Computed values

Task: estimate the PET-OMAD-S (machine-learned potential) result for Al5 B2 P7 (R3m, no. 160).
Answer: C44 44.67 GPa, Poisson's ratio from the Hill-averaged bulk and shear moduli 0.278, HV (empirical estimate) 7.483 GPa, longitudinal sound velocity vl (polycrystalline) 8.055 km/s, S-wave velocity of the polycrystalline material 4.470 km/s and θD from the mean sound velocity 567.1 K

Task: estimate the evGW@r²SCAN result for ordered W0.75Mo0.25O3 (I4mm, no. 107) (6 GPa).
Answer: calculated minimum direct energy gap 1.487 eV

Q: What does DFT-PBEsol give for Al4 Cr3 Ni1 (P4/mmm, no. 123)?
A: The heat of formation is -0.13 eV/atom.

Q: What does rSCAN give for Al2 As3 Ga2 Sb1 (P3m1, no. 156)?
A: The calculated minimum direct energy gap is 0.336 eV.

Q: What does PET-OMat-S (machine-learned potential) give for Ba4CuAgAu2O8 (I4/mmm) (at 2.5 GPa)?
A: The cell volume per atom is 17.8 A^3/atom.

Task: estimate the DFT-r2SCAN result for C4H7BrAtNS2 (Cc, no. 9).
Answer: cell volume per atom 15.2 A^3/atom

Task: estimate the HSE12s result for Mn1 Te4 Ti1 (P-3m1, no. 164) (biaxially strained by +3% in the (0001) plane).
Answer: net magnetization 0.54 μB/atom

Task: estimate the PET-OMat-S (machine-learned potential) result for Br6 Fe1 Na1 Rb2 (Fm-3m, no. 225) (remark: not the ground state).
Answer: frequency of the lowest Γ-point optical mode (negative values denote imaginary frequencies) -26.50 cm-1